Calculated properties

formula, symmetry, theory, remark, alloy formation enthalpy from the Imm2 parent compounds Pb2SnSSe2 and Pb2SnSTe2 [meV atom⁻¹]
Pb4Sn2S2Te3Se, C2, HSE06 hybrid DFT, doubtful: the cell and its end members may not have kept one structure, 6.593